Relaxed structures from a DFT study of Y on Ga's site at the threading edge (a-type) dislocation in GaN (P63mc)

They can include metastable forms and reference structures, such as a clean host or a free molecule. Learned potentials proposed many of the starting structures, and made any amorphous part.

The defect in the dipole's cell (Ga339N340Y), relaxed in r2SCAN:
680
Lattice="27.1054 0 -0.0001 1.511 27.6512 -0.0001 0 0 10.3674" pbc="T T T"
Ga 16.192 1.616 -0.001
Ga 22.856 1.607 -0.001
Ga 12.826 1.774 -0.001
Ga 26.241 1.76 -0.001
Ga 2.551 1.937 -0.001
Ga 9.43 1.948 -0.001
Ga 4.12 4.734 0
Ga 7.867 4.751 0.001
Ga 19.522 7.016 -0.001
Ga 17.975 9.809 0.002
Ga 21.074 9.775 0.002
Ga 14.912 9.945 0.001
Ga 24.164 9.852 0.002
Ga 27.193 10.044 0.001
Ga 11.897 10.127 0.001
Ga 19.52 12.545 0.003
Ga 22.579 12.566 0.003
Ga 16.498 12.694 0.001
Ga 25.587 12.765 0.001
Ga 13.504 12.895 0.001
Ga 1.441 13.054 -0.001
Ga 10.531 13.114 0
Ga 7.514 13.277 -0.001
Ga 21.039 15.258 0.001
Ga 18.055 15.423 0.001
Ga 24.018 15.466 0.001
Ga 15.084 15.664 0.001
Ga 26.977 15.766 0
Ga 12.086 15.859 0.002
Ga 2.891 15.968 0.002
Ga 5.961 16.037 0.004
Ga 9.055 15.996 0.005
Ga 16.739 18.417 0.005
Ga 25.323 18.477 0.005
Ga 13.71 18.605 0.003
Ga 1.263 18.682 0.003
Ga 10.633 18.742 0.007
Ga 4.37 18.792 0.006
Ga 18.857 21.113 0.001
Ga 23.203 21.134 0
Ga 12.364 21.448 0
Ga 2.628 21.49 0
Ga 21.031 23.701 0.005
Ga 17.533 23.899 0.004
Ga 24.538 23.917 0.004
Ga 27.936 24.105 -0.001
Ga 10.824 24.245 0
Ga 4.179 24.262 0
Ga 7.505 24.29 0.001
Ga 19.348 26.496 -0.001
Ga 22.716 26.498 -0.001
Ga 15.947 26.665 0.001
Ga 26.132 26.67 0.001
Ga 12.564 26.848 -0.001
Ga 2.431 26.852 -0.001
N 17.978 9.818 1.947
N 21.077 9.781 1.946
N 24.169 9.859 1.945
N 14.907 9.955 1.948
N 11.88 10.138 1.946
N 27.209 10.052 1.944
N 3.033 10.367 1.924
N 8.943 10.409 1.925
N 5.987 10.64 1.901
N 19.527 12.562 1.938
N 22.572 12.582 1.937
N 16.506 12.705 1.942
N 25.579 12.774 1.94
N 13.512 12.913 1.946
N 1.432 13.063 1.938
N 10.54 13.115 1.938
N 4.429 13.271 1.929
N 7.526 13.295 1.929
N 21.037 15.294 1.921
N 18.05 15.429 1.933
N 24.021 15.471 1.932
N 15.089 15.684 1.945
N 26.969 15.781 1.941
N 12.095 15.875 1.944
N 2.88 15.985 1.94
N 5.947 16.012 1.941
N 9.08 15.976 1.942
N 19.574 18.109 1.911
N 22.488 18.125 1.91
N 16.698 18.441 1.942
N 25.361 18.498 1.94
N 7.513 18.594 1.878
N 13.694 18.62 1.946
N 1.277 18.694 1.944
N 18.598 21.158 1.93
N 23.456 21.178 1.929
N 15.518 21.303 1.948
N 26.553 21.345 1.947
N 5.669 21.674 1.873
N 9.338 21.654 1.875
N 19.521 1.536 1.964
N 16.196 1.593 1.965
N 22.853 1.581 1.965
N 26.24 1.736 1.963
N 12.827 1.755 1.964
N 2.556 1.913 1.967
N 9.425 1.927 1.967
N 5.994 2.09 1.973
N 17.883 4.282 1.96
N 21.163 4.269 1.959
N 24.468 4.34 1.96
N 14.591 4.375 1.961
N 0.727 4.495 1.963
N 11.245 4.535 1.964
N 4.166 4.706 1.972
N 7.819 4.725 1.973
N 19.524 7.012 1.954
N 22.732 7.034 1.954
N 16.324 7.077 1.955
N 25.953 7.145 1.955
N 13.122 7.211 1.956
N 2.091 7.357 1.952
N 9.893 7.409 1.954
N 5.211 7.79 1.951
N 6.779 7.801 1.952
N 4.384 18.804 1.954
N 10.626 18.758 1.955
N 2.609 21.492 1.951
N 12.384 21.455 1.952
N 21.031 23.642 1.981
N 17.522 23.89 1.969
N 24.548 23.905 1.968
N 14.156 24.073 1.959
N 27.935 24.092 1.959
N 4.15 24.279 1.959
N 7.506 24.261 1.967
N 10.854 24.264 1.96
N 19.353 26.466 1.97
N 22.711 26.466 1.97
N 15.949 26.645 1.965
N 26.131 26.644 1.965
N 2.421 26.836 1.962
N 12.574 26.836 1.962
N 5.827 26.973 1.966
N 9.182 26.974 1.966
Ga 19.918 19.933 2.496
Ga 22.141 19.948 2.495
Y 7.499 20.672 2.519
Ga 17.852 0.678 2.591
Ga 21.19 0.677 2.591
Ga 14.478 0.833 2.592
Ga 24.578 0.83 2.593
Ga 0.876 1.016 2.594
Ga 11.095 1.019 2.594
Ga 4.307 1.176 2.59
Ga 7.68 1.178 2.59
Ga 16.22 3.442 2.592
Ga 19.52 3.384 2.592
Ga 22.828 3.427 2.592
Ga 12.887 3.594 2.592
Ga 26.179 3.572 2.593
Ga 2.48 3.753 2.596
Ga 9.5 3.771 2.596
Ga 5.995 3.968 2.597
Ga 17.909 6.125 2.593
Ga 21.134 6.11 2.593
Ga 14.689 6.219 2.592
Ga 24.371 6.18 2.592
Ga 0.526 6.332 2.591
Ga 11.451 6.377 2.591
Ga 3.816 6.529 2.593
Ga 8.176 6.551 2.594
Ga 16.403 8.918 2.596
Ga 19.52 8.85 2.595
Ga 22.649 8.87 2.595
Ga 25.755 8.98 2.596
Ga 13.327 9.054 2.596
Ga 1.697 9.181 2.597
Ga 10.293 9.241 2.597
Ga 4.609 9.546 2.59
Ga 7.377 9.563 2.59
Ga 17.981 11.649 2.595
Ga 21.057 11.609 2.594
Ga 24.13 11.69 2.595
Ga 14.949 11.798 2.595
Ga 27.148 11.894 2.593
Ga 11.953 11.986 2.594
Ga 2.999 12.184 2.593
Ga 8.975 12.229 2.592
Ga 5.985 12.395 2.591
Ga 19.513 14.377 2.592
Ga 22.574 14.398 2.592
Ga 16.503 14.537 2.593
Ga 25.579 14.604 2.592
Ga 13.532 14.762 2.593
Ga 1.431 14.894 2.592
Ga 10.549 14.939 2.596
Ga 4.427 15.067 2.597
Ga 7.508 15.098 2.591
Ga 21.037 17.09 2.576
Ga 18.06 17.246 2.588
Ga 24.012 17.287 2.588
Ga 15.137 17.529 2.593
Ga 26.932 17.615 2.593
Ga 12.125 17.714 2.591
Ga 2.854 17.809 2.592
Ga 5.932 17.822 2.591
Ga 9.076 17.788 2.592
Ga 16.999 20.262 2.589
Ga 25.066 20.311 2.588
Ga 13.898 20.45 2.589
Ga 28.183 20.515 2.59
Ga 4.226 20.646 2.586
Ga 10.77 20.603 2.585
Ga 19.165 22.915 2.593
Ga 22.9 22.933 2.592
Ga 15.776 23.123 2.585
Ga 26.303 23.16 2.585
Ga 2.537 23.324 2.584
Ga 12.457 23.29 2.584
Ga 5.8 23.44 2.584
Ga 9.206 23.425 2.584
Ga 21.031 25.548 2.588
Ga 17.605 25.723 2.591
Ga 24.466 25.735 2.591
Ga 14.217 25.906 2.59
Ga 27.873 25.922 2.59
Ga 4.144 26.099 2.592
Ga 7.505 26.115 2.588
Ga 10.858 26.087 2.592
N 17.913 6.129 4.546
N 21.127 6.116 4.546
N 14.712 6.218 4.545
N 24.347 6.184 4.545
N 0.445 6.323 4.541
N 11.536 6.364 4.542
N 3.56 6.488 4.522
N 8.438 6.508 4.522
N 19.517 8.844 4.539
N 16.405 8.907 4.539
N 22.643 8.864 4.539
N 13.343 9.04 4.538
N 25.74 8.969 4.536
N 1.66 9.164 4.532
N 10.334 9.22 4.534
N 4.538 9.534 4.502
N 7.453 9.55 4.503
N 17.97 11.632 4.534
N 21.056 11.595 4.533
N 24.139 11.673 4.533
N 14.941 11.781 4.536
N 27.155 11.879 4.533
N 11.947 11.972 4.537
N 3 12.186 4.524
N 8.98 12.228 4.525
N 5.988 12.365 4.512
N 19.501 14.349 4.523
N 22.588 14.37 4.522
N 16.496 14.526 4.532
N 25.588 14.595 4.53
N 13.522 14.744 4.537
N 1.441 14.885 4.532
N 10.53 14.948 4.536
N 4.446 15.072 4.531
N 7.501 15.095 4.527
N 21.039 17.014 4.493
N 18.086 17.244 4.517
N 23.99 17.286 4.516
N 15.153 17.516 4.538
N 26.917 17.608 4.535
N 12.127 17.704 4.538
N 2.851 17.802 4.535
N 9.05 17.84 4.544
N 5.95 17.878 4.542
N 20.247 19.857 4.545
N 21.815 19.868 4.544
N 17.142 20.25 4.546
N 24.926 20.303 4.545
N 13.919 20.448 4.55
N 28.163 20.517 4.548
N 4.284 20.637 4.55
N 2.544 23.334 4.55
N 17.848 0.7 4.558
N 21.194 0.701 4.558
N 14.475 0.854 4.556
N 24.58 0.856 4.556
N 0.88 1.036 4.558
N 11.091 1.035 4.558
N 4.311 1.208 4.561
N 7.676 1.207 4.561
N 19.519 3.399 4.553
N 22.826 3.445 4.553
N 16.22 3.457 4.553
N 12.893 3.606 4.553
N 26.173 3.588 4.553
N 2.467 3.767 4.56
N 9.514 3.781 4.561
N 5.995 4.027 4.573
N 10.712 20.593 4.55
N 19.212 22.94 4.565
N 22.855 22.959 4.564
N 15.791 23.131 4.556
N 26.289 23.172 4.555
N 12.449 23.296 4.55
N 5.852 23.403 4.553
N 9.154 23.388 4.553
N 21.032 25.581 4.566
N 17.608 25.743 4.559
N 24.463 25.758 4.559
N 14.214 25.923 4.556
N 27.875 25.944 4.556
N 4.162 26.103 4.558
N 7.505 26.138 4.552
N 10.84 26.088 4.558
N 7.502 20.656 4.726
Ga 4.884 7.71 5.086
Ga 7.11 7.726 5.088
Ga 16.192 1.616 5.183
Ga 19.52 1.557 5.183
Ga 22.856 1.607 5.183
Ga 12.825 1.773 5.184
Ga 26.241 1.758 5.184
Ga 2.552 1.936 5.183
Ga 9.429 1.948 5.183
Ga 5.995 2.122 5.18
Ga 17.883 4.296 5.182
Ga 21.161 4.284 5.182
Ga 14.595 4.388 5.18
Ga 24.462 4.357 5.181
Ga 0.708 4.509 5.178
Ga 11.265 4.545 5.178
Ga 4.12 4.734 5.185
Ga 7.867 4.751 5.185
Ga 19.522 7.016 5.183
Ga 22.718 7.038 5.182
Ga 16.335 7.078 5.182
Ga 25.909 7.147 5.18
Ga 13.168 7.21 5.18
Ga 1.944 7.35 5.18
Ga 10.043 7.399 5.18
Ga 17.975 9.809 5.186
Ga 21.074 9.775 5.186
Ga 14.912 9.945 5.185
Ga 24.165 9.852 5.186
Ga 27.193 10.044 5.185
Ga 11.897 10.127 5.185
Ga 3.011 10.37 5.18
Ga 8.969 10.411 5.18
Ga 5.989 10.569 5.168
Ga 19.52 12.545 5.187
Ga 22.579 12.566 5.187
Ga 16.498 12.694 5.185
Ga 25.587 12.765 5.185
Ga 13.504 12.895 5.185
Ga 1.442 13.055 5.183
Ga 10.53 13.116 5.186
Ga 4.449 13.257 5.184
Ga 7.514 13.279 5.183
Ga 21.039 15.258 5.184
Ga 18.055 15.423 5.185
Ga 24.018 15.466 5.185
Ga 15.083 15.664 5.186
Ga 26.977 15.766 5.185
Ga 12.085 15.861 5.187
Ga 2.891 15.97 5.186
Ga 5.967 16.043 5.184
Ga 9.05 16.002 5.185
Ga 19.649 18.095 5.182
Ga 22.416 18.111 5.182
Ga 16.738 18.417 5.189
Ga 25.324 18.477 5.189
Ga 13.708 18.604 5.188
Ga 1.265 18.682 5.188
Ga 10.63 18.744 5.18
Ga 4.373 18.793 5.179
Ga 7.508 18.798 5.237
Ga 18.856 21.113 5.186
Ga 23.204 21.135 5.185
Ga 15.587 21.288 5.184
Ga 26.487 21.334 5.184
Ga 2.637 21.492 5.182
Ga 12.355 21.45 5.182
Ga 5.873 21.567 5.236
Ga 9.136 21.55 5.236
Ga 21.031 23.701 5.189
Ga 17.533 23.899 5.188
Ga 24.538 23.917 5.188
Ga 14.153 24.08 5.183
Ga 27.938 24.104 5.183
Ga 10.821 24.236 5.181
Ga 4.183 24.252 5.181
Ga 7.506 24.287 5.174
Ga 19.348 26.496 5.183
Ga 22.717 26.498 5.183
Ga 15.946 26.665 5.185
Ga 26.133 26.669 5.185
Ga 2.432 26.849 5.185
Ga 12.562 26.845 5.185
Ga 5.832 26.996 5.182
Ga 9.177 26.995 5.182
N 19.521 1.535 7.147
N 16.195 1.591 7.149
N 22.854 1.579 7.148
N 12.823 1.75 7.148
N 26.244 1.73 7.148
N 17.882 4.282 7.144
N 21.163 4.268 7.143
N 24.469 4.338 7.144
N 14.589 4.374 7.145
N 0.728 4.495 7.147
N 11.244 4.535 7.148
N 19.524 7.012 7.138
N 22.732 7.033 7.138
N 16.324 7.076 7.139
N 25.954 7.145 7.139
N 13.122 7.212 7.14
N 2.091 7.358 7.136
N 9.893 7.41 7.137
N 5.211 7.792 7.135
N 6.78 7.803 7.136
N 17.978 9.818 7.131
N 21.077 9.781 7.13
N 24.17 9.859 7.129
N 14.907 9.955 7.132
N 11.879 10.142 7.13
N 27.21 10.053 7.127
N 3.034 10.371 7.108
N 8.943 10.414 7.109
N 5.988 10.645 7.085
N 19.527 12.562 7.122
N 22.573 12.583 7.121
N 16.504 12.706 7.126
N 25.581 12.775 7.124
N 13.511 12.915 7.129
N 1.434 13.065 7.121
N 10.535 13.129 7.123
N 4.436 13.286 7.114
N 7.526 13.308 7.114
N 21.037 15.294 7.104
N 18.049 15.43 7.117
N 24.022 15.472 7.116
N 15.086 15.685 7.129
N 26.972 15.782 7.125
N 12.091 15.878 7.128
N 2.883 15.987 7.124
N 9.061 16.019 7.122
N 5.967 16.057 7.121
N 19.574 18.11 7.095
N 22.487 18.126 7.094
N 16.696 18.442 7.126
N 25.362 18.498 7.124
N 13.69 18.621 7.13
N 1.281 18.695 7.128
N 4.377 18.798 7.122
N 10.63 18.754 7.123
N 18.593 21.157 7.114
N 23.461 21.177 7.113
N 15.501 21.302 7.133
N 26.57 21.344 7.132
N 2.663 21.487 7.132
N 12.33 21.451 7.132
N 14.144 24.066 7.144
N 27.947 24.085 7.144
N 4.186 24.232 7.14
N 10.82 24.219 7.14
N 7.507 24.274 7.135
N 15.945 26.641 7.149
N 26.135 26.64 7.149
N 2.433 26.82 7.147
N 12.562 26.821 7.147
N 5.829 26.97 7.149
N 9.181 26.97 7.149
N 2.557 1.911 7.15
N 9.424 1.926 7.151
N 5.994 2.088 7.157
N 4.166 4.705 7.156
N 7.819 4.724 7.157
N 7.511 18.807 7.18
N 9.129 21.545 7.187
N 5.883 21.559 7.187
N 21.031 23.642 7.165
N 17.518 23.888 7.153
N 24.552 23.903 7.152
N 19.352 26.465 7.154
N 22.712 26.465 7.154
Ga 19.916 19.934 7.68
Ga 22.142 19.95 7.678
Ga 17.852 0.677 7.775
Ga 21.191 0.676 7.775
Ga 14.475 0.83 7.776
Ga 24.581 0.827 7.776
Ga 0.882 1.006 7.777
Ga 11.09 1.009 7.777
Ga 4.306 1.173 7.774
Ga 7.681 1.175 7.774
Ga 16.219 3.441 7.776
Ga 19.52 3.384 7.776
Ga 22.828 3.426 7.776
Ga 12.884 3.591 7.776
Ga 26.182 3.568 7.776
Ga 2.48 3.751 7.78
Ga 9.501 3.769 7.78
Ga 5.995 3.967 7.781
Ga 17.909 6.125 7.777
Ga 21.134 6.11 7.777
Ga 14.687 6.218 7.776
Ga 24.372 6.179 7.776
Ga 0.527 6.332 7.775
Ga 11.45 6.377 7.775
Ga 3.817 6.529 7.776
Ga 8.176 6.551 7.777
Ga 16.403 8.918 7.78
Ga 19.52 8.85 7.779
Ga 22.649 8.87 7.779
Ga 25.756 8.981 7.78
Ga 13.325 9.056 7.78
Ga 1.699 9.184 7.781
Ga 10.292 9.243 7.781
Ga 4.61 9.549 7.774
Ga 7.378 9.566 7.773
Ga 17.98 11.649 7.779
Ga 21.057 11.609 7.778
Ga 24.13 11.69 7.779
Ga 14.947 11.799 7.779
Ga 27.15 11.894 7.777
Ga 11.949 11.993 7.777
Ga 3.004 12.192 7.776
Ga 8.974 12.235 7.776
Ga 5.987 12.401 7.776
Ga 19.513 14.378 7.776
Ga 22.574 14.398 7.775
Ga 16.501 14.538 7.776
Ga 25.581 14.605 7.775
Ga 13.528 14.763 7.777
Ga 1.435 14.896 7.776
Ga 10.534 14.96 7.775
Ga 4.442 15.089 7.776
Ga 7.507 15.113 7.778
Ga 21.037 17.09 7.76
Ga 18.059 17.247 7.772
Ga 24.013 17.288 7.772
Ga 15.135 17.531 7.777
Ga 26.934 17.617 7.777
Ga 12.121 17.716 7.776
Ga 2.857 17.81 7.778
Ga 9.068 17.84 7.776
Ga 5.937 17.875 7.776
Ga 16.99 20.263 7.772
Ga 25.075 20.312 7.772
Ga 13.871 20.453 7.769
Ga 28.21 20.518 7.77
Ga 4.283 20.621 7.771
Ga 10.715 20.58 7.772
Ga 7.504 20.651 7.8
Ga 19.163 22.915 7.777
Ga 22.902 22.932 7.776
Ga 15.769 23.122 7.769
Ga 26.31 23.158 7.769
Ga 2.553 23.315 7.771
Ga 12.441 23.282 7.771
Ga 5.856 23.407 7.771
Ga 9.151 23.394 7.771
Ga 21.031 25.547 7.772
Ga 17.603 25.722 7.775
Ga 24.468 25.734 7.775
Ga 14.212 25.9 7.774
Ga 27.878 25.916 7.774
Ga 4.159 26.071 7.772
Ga 7.505 26.115 7.773
Ga 10.844 26.061 7.772
N 17.848 0.7 9.742
N 21.194 0.701 9.742
N 14.476 0.854 9.74
N 24.58 0.856 9.739
N 0.879 1.038 9.74
N 11.092 1.036 9.74
N 4.31 1.209 9.745
N 7.677 1.209 9.745
N 19.519 3.399 9.736
N 22.826 3.445 9.736
N 16.22 3.457 9.736
N 12.893 3.607 9.737
N 26.172 3.589 9.736
N 2.467 3.767 9.744
N 9.515 3.781 9.744
N 17.913 6.129 9.73
N 21.127 6.116 9.729
N 14.712 6.218 9.728
N 24.347 6.184 9.728
N 0.445 6.323 9.725
N 11.536 6.364 9.726
N 3.56 6.488 9.705
N 8.438 6.508 9.706
N 19.517 8.844 9.723
N 16.405 8.907 9.723
N 22.643 8.864 9.722
N 13.344 9.04 9.721
N 25.74 8.969 9.72
N 1.66 9.163 9.715
N 10.334 9.219 9.717
N 4.538 9.534 9.685
N 7.453 9.55 9.686
N 17.97 11.632 9.718
N 21.056 11.595 9.717
N 24.139 11.673 9.716
N 14.941 11.781 9.72
N 27.155 11.879 9.717
N 11.947 11.971 9.72
N 2.999 12.184 9.706
N 8.98 12.227 9.708
N 5.988 12.364 9.696
N 19.501 14.349 9.706
N 22.588 14.37 9.706
N 16.497 14.526 9.715
N 25.588 14.595 9.713
N 13.523 14.743 9.721
N 1.44 14.884 9.715
N 10.532 14.945 9.715
N 4.445 15.069 9.71
N 7.501 15.096 9.714
N 21.039 17.014 9.677
N 18.086 17.244 9.7
N 23.99 17.286 9.7
N 15.155 17.515 9.721
N 26.916 17.607 9.719
N 12.129 17.703 9.725
N 2.849 17.8 9.722
N 9.075 17.825 9.711
N 5.925 17.863 9.711
N 20.247 19.857 9.728
N 21.814 19.868 9.727
N 17.143 20.25 9.728
N 24.925 20.302 9.727
N 13.923 20.449 9.728
N 28.159 20.518 9.727
N 4.256 20.621 9.715
N 10.739 20.576 9.717
N 19.212 22.94 9.748
N 22.855 22.959 9.747
N 15.791 23.131 9.739
N 26.288 23.172 9.738
N 2.545 23.333 9.735
N 12.448 23.296 9.736
N 5.851 23.436 9.721
N 9.154 23.42 9.722
N 21.032 25.581 9.749
N 17.608 25.743 9.743
N 24.463 25.758 9.742
N 14.214 25.923 9.739
N 27.875 25.944 9.738
N 4.159 26.106 9.736
N 7.505 26.141 9.74
N 10.843 26.092 9.736
N 5.995 4.028 9.757
N 7.501 20.658 9.803
Ga 4.884 7.71 10.269
Ga 7.11 7.726 10.271
Ga 7.508 18.752 10.334
Ga 5.825 21.592 10.326
Ga 9.183 21.574 10.327
Ga 19.52 1.557 10.366
Ga 5.995 2.123 10.363
Ga 17.883 4.296 10.366
Ga 21.161 4.284 10.366
Ga 14.595 4.388 10.364
Ga 24.462 4.357 10.364
Ga 0.707 4.509 10.362
Ga 11.265 4.545 10.361
Ga 22.718 7.038 10.366
Ga 16.335 7.078 10.365
Ga 25.909 7.147 10.364
Ga 13.168 7.209 10.363
Ga 1.944 7.35 10.364
Ga 10.043 7.399 10.364
Ga 3.011 10.369 10.363
Ga 8.969 10.41 10.363
Ga 5.989 10.568 10.352
Ga 4.448 13.255 10.366
Ga 19.649 18.094 10.365
Ga 22.415 18.111 10.366
Ga 15.59 21.288 10.365
Ga 26.484 21.334 10.365
Ga 14.154 24.081 10.366
Ga 5.831 26.998 10.365
Ga 9.178 26.996 10.365
